r²SCAN on r²SCAN+rVV10 geometries gives a C atom (in C5H2F6O2; bonded to 3 F and C; C-F 1.34 Å, C-C 1.52 Å) of reacted hexafluoroacetylacetone (enol) (inserted into a surface Si-Si bond) on Si(100)-(2×1), with one F on each dimer atom (coverage 0.85 per nm²) (remark: other products may be lower) a Bader charge of C (ground state) of 1.90 e, a Bader charge of C (with the core hole, counting its charge) of 0.86 e and an adsorbate's gain of Bader electrons with the core hole (which overstates the charge transfer) of 0.14.
DFT-PBEsol predicts that the band of the Ir-F stretch of F bonded to Ir (one mode per cell) at the reacting site after the step MoF6 → MoF5* + F* on bare (111)-oriented Ir (1.0 nm² per periodic cell) (remark: the product may have lower forms) has a mean length of the stretching bonds of 1.940 Å.